First-principles data

Calculations on a 4-layer stack of BN in Ab Ca Ab Ba stacking (sites lettered from the bottom, anions in capitals) with rev-vdW-DF2 (remark: not checked against measurements; this method probably binds layers somewhat too strongly) yield a binding energy per pair of adjacent layers of 21.09 meV/Å^2.
With DFT-LDA, we obtain for a HfSSe (Se-Hf-S from the bottom) on HfSe2 bilayer as its top layer slides from the AbC AbC into the AbC BcA stacking (sites lettered from the bottom, anions in capitals, strained to a common lattice) (remark: not checked against measurements; rough, as the gap is nearly or fully closed; the LDA lacks long-range dispersion) a binding energy between the layers in AbC AbC stacking of 14.14 meV/Å^2.
With rev-vdW-DF2, we obtain for a bilayer of GaSe-type Ga2SeTe (Te-Ga-Ga-Se from the bottom) on SnSe2 sliding from AbC AccA to AbC BaaB stacking (sites lettered from the bottom, anions in capitals, strained to a common lattice) (remark: not checked against measurements; rough, as the gap is nearly or fully closed; sensitive to the choice of valence shells) an interlayer binding energy (in AbC AccA stacking) of 18.40 meV/Å², a sliding barrier per unit cell out of AbC AccA stacking of 28.61 meV per unit cell, a ΔE/A for sliding out of AbC AccA stacking of 2.180 meV/Å^2, a sliding barrier out of AbC BaaB stacking of 11.87 meV per unit cell and a maximum restoring shear stress on sliding out of AbC AccA stacking of 418 MPa.
With rev-vdW-DF2, we obtain for 5-layer WS2 with AbA BcB CaC AbA BcB stacking (sites lettered from the bottom, anions in capitals) (remark: not checked against measurements; this method probably binds layers somewhat too strongly) a binding energy per pair of adjacent layers of 22.55 meV/Å^2.
Calculations on a PtSSe (S-Pt-Se from the bottom) on PtSe2 bilayer as its top layer slides from the AbC AbC into the AbC BcA stacking (sites lettered from the bottom, anions in capitals, strained to a common lattice) with DFT-LDA (remark: not checked against measurements; the LDA lacks long-range dispersion) yield a binding energy between the layers in AbC AbC stacking of 23.40 meV/Å^2.
Calculations on a 6-layer stack of WSe2 in AbA CaC AbA BcB CaC AbA stacking (sites lettered from the bottom, anions in capitals) with optB86b-vdW (remark: not checked against measurements; sensitive to the choice of valence shells) yield a binding energy per pair of adjacent layers of 24.85 meV/Å^2.
With rev-vdW-DF2, we obtain for a heterobilayer with GaS on top of polar CuBiP2S6 (√3×√3 on 1×1 cells, rotated by 30°, the polar layer strained to fit, the polar layer's dipole towards GaS, which lies on its side with the Cu) (remark: not checked against measurements; this method probably binds layers somewhat too strongly) an interlayer cohesive energy of 16.97 meV/Å^2.
With DFT-LDA, we obtain for a 5-layer stack of H-MoTe2 in AbA BcB CaC BcB CaC stacking (sites lettered from the bottom, anions in capitals) (remark: not checked against measurements; the LDA lacks long-range dispersion) a binding energy per pair of adjacent layers of 13.63 meV/Å^2.
With r2SCAN+rVV10, we obtain for a 6-layer stack of MoS2 in AbA CaC BcB CaC AbA BcB stacking (sites lettered from the bottom, anions in capitals) (remark: not checked against measurements) a binding energy per pair of adjacent layers of 22.18 meV/Å^2.
Calculations on bilayer WSSe along the AbA BcB → AbA CaC sliding path (bottom layer Se-W-S, top layer S-W-Se, read upward) (at -2% biaxial strain, sites lettered from the bottom, anions in capitals) with DFT-LDA (remark: not checked against measurements; the LDA lacks long-range dispersion) yield an interlayer cohesive energy of 12.45 meV/Å^2.
With optB86b-vdW, we obtain for a 4-layer stack of InSe in AbbA BccB AbbA BccB stacking (sites lettered from the bottom, anions in capitals) (remark: not checked against measurements; sensitive to the choice of valence shells) a binding energy per pair of adjacent layers of 18.83 meV/Å^2.
With optB86b-vdW, we obtain for a heterobilayer with HfS2 on top of polar CuInP2Se6 (√3×√3 on 1×1 cells, rotated by 30°, the polar layer strained to fit, the polar layer's dipole away from HfS2, which lies on its side without the Cu) (remark: not checked against measurements; sensitive to the choice of valence shells) an interlayer cohesive energy of 22.10 meV/Å^2 and an interlayer spacing d (between the facing atomic planes) of 3.080 Å.